MgBe₂Te₃ [Cc]
functional: r2SCAN+rVV10
out-of-plane hole effective mass (⊥ ab): 0.28 mₑ
hole effective mass along a: 1.0 mₑ
mh* (∥ b): 1.1 mₑ

Co₂(CO₃)Cl₂ [P2₁/m]
functional: r2SCAN+U+rVV10
mh* (∥ b): 6.1 mₑ
hole effective mass along a: 8.4 mₑ

CsLiPuSe3 [Cmcm]
functional: r2SCAN+rVV10
hole mass parallel to the c-axis: 0.93 mₑ
hole effective mass along a: 1.4 mₑ

SrSbTeO₆ [P3̄1c]
functional: r²SCAN
hole effective mass in the ab plane: 3.4 mₑ